{"formula": "NbAuAl", "sg": "I4mm", "xc": "PBEsol+DMFT", "maximum long-time d-shell magnetic moment in the paramagnetic phase [μ_B]": 0.118, "largest instantaneous d-shell magnetic moment [μ_B]": 1.743, "quasiparticle mass renormalisation": 1.101}
{"formula": "rhombohedral LaTiN2", "sg": "R-3m", "xc": "DFT-r2SCAN", "remark": "without LO-TO splitting", "highest optical phonon frequency at Γ [cm⁻¹]": 578}
{"formula": "orthorhombic Al2AsBi", "sg": "C222", "xc": "DFT-r2SCAN", "remark": "without LO-TO splitting", "highest optical phonon frequency at Γ [cm⁻¹]": 357}
{"formula": "In4AlGaP2Sb4", "sg": "P1", "xc": "DFT-PBEsol", "bulk modulus K [GPa]": 52}